Computed values

formula; symmetry; case; functional; remark; highest Γ-point phonon frequency [cm⁻¹]
triclinic Zr4YO9; P1; pressure: 7.5 GPa; r2SCAN; without LO-TO splitting; 684
trigonal Ga3Pd2; P-3m1; -; HISS; without LO-TO splitting; 218
cubic HgBe3Te4; P-43m; -; HSE06; without LO-TO splitting; 478
Sr2Pd3; Immm; -; r2SCAN; without LO-TO splitting; 181
ZnGeO3; R32; -; r2SCAN; without LO-TO splitting; 717
orthorhombic Al3TaNi2; Cmmm; lattice parameters set to Ti2TaAl3 values; PET-OMat-S (machine-learned potential); without LO-TO splitting; 296
hexagonal ZnAl5; P-6m2; -; HSE06; without LO-TO splitting; 307
CaAl2Si2-type Mg2BaAs2; -; -; r2SCAN; without LO-TO splitting; 276